## La1 Lu1 Te6, sheet
SevenNet-0 (machine-learned potential) results
remark: doubtful: the cell and its end members may not have kept one structure
energy of mixing from LaTe3 and LuTe3 as such sheets: 4.739 meV/atom

## La1 Lu3 Te12, sheet
DFT (PBE) results
remark: doubtful: the cell and its end members may not have kept one structure
energy of mixing from LaTe3 and LuTe3 as such sheets: 7.825 meV/atom